Computed values

Q: What does DFT-r2SCAN give for Ca3Ni2Ge3 (calcium nickel germanide) in Cmcm, No. 63?
A: The field gradient Vzz (Ni) is 1.90 ×10²¹ V/m², the field gradient's asymmetry (Ni) is 0.35, the quadrupole coupling size (Ni) is 7.46 MHz and the highest NQR line (Ni) is 3.80 MHz.